{"formula": "TiTaCo6", "sg": "P4/mmm", "case": "+3% uniaxial strain along [100]", "xc": "PW91", "calculated band gap [eV]": 0.00}